{"compound": "interface between crystalline Mo3Ni and a-Al2O3, interfacial oxygen 7 nm⁻²", "method": "r²SCAN with HSE06 band edges", "remark": "a learned potential made the glass; doubtful", "hole barrier [eV]": 3.314}